{"compound": "Fe2RuGa", "space_group": "F-43m", "method": "r²SCAN", "on-site magnetic moment m_Ru [μ_B]": 0.63, "on-site magnetic moment m_Ga [μ_B]": -0.06}
{"compound": "RbLaSnS4", "space_group": "P21/m", "method": "r2SCAN+rVV10", "distance to the convex hull [meV/atom]": 31, "cohesive energy [eV per atom]": 4.47, "calculated density [g/cc]": 3.86, "formation energy E_f calculated with spin–orbit coupling (SOC) [eV per atom]": -1.489}
{"compound": "CsAcHgS3", "space_group": "P21/m", "method": "r2SCAN+rVV10", "cesium electric field gradient (V_zz) [×10²¹ V/m²]": -2.61, "cesium electric field gradient (EFG) asymmetry parameter": 0.11, "modulus of the cesium nuclear quadrupole coupling e²Qq/h [MHz]": 0.216, "highest Cs NQR frequency [MHz]": 0.046, "actinium electric field gradient (V_zz) [×10²¹ V/m²]": 15.5, "actinium electric field gradient (EFG) asymmetry parameter": 0.71}
{"compound": "SrZn3Al2", "space_group": "Cmcm", "method": "r²SCAN", "N_4d(E_F) of Sr in states/(eV·Sr atom)": 0.33, "N_3d(E_F) of Zn in states/(eV·Zn atom)": 0.008, "N_3p(E_F) of Al in states/(eV·Al atom)": 0.19}